Simulation summary

* R3m InGaZnO$_4$ with Ce substituted for 6.25% of the Ga atoms (7.7×10²⁰ cm⁻³), non-SOC calculation, crystal with distinct Ga and Zn layers, ordered array of charge-neutral dopants, undoped lattice constants from r2SCAN: DFT-r2SCAN (remark: not checked against measurements; its carriers are neither clearly free nor bound) mean energy of the minority-spin Ce f level in the conduction band (above the valence band edge) 3.67 eV, bottom of the minority-spin Ce f level in the conduction band (above the valence band edge) 3.40 eV, top of the minority-spin Ce f level in the conduction band (above the valence band edge) 4.15 eV, filling of the minority-spin Ce f level in the conduction band 0.0 %, share on Ce of the minority-spin Ce f level in the conduction band 88 %
* Ce-substituted ZnO (P63mc, Zn-site dopant fraction 2.08%, dopant density 8.8×10²⁰ cm⁻³), neutral dopants in periodic images, cell of undoped host at r2SCAN, C$_s$, no SOC: TASK on r²SCAN geometries (remark: not checked against measurements; another form is close in energy, and other methods may prefer it; the relaxation didn't fully converge) mean energy of the minority-spin Ce f level in the conduction band (above the valence band edge) 4.79 eV, bottom of the minority-spin Ce f level in the conduction band (above the valence band edge) 4.36 eV, top of the minority-spin Ce f level in the conduction band (above the valence band edge) 5.46 eV, filling of the minority-spin Ce f level in the conduction band 0.0 %, share on Ce of the minority-spin Ce f level in the conduction band 82 %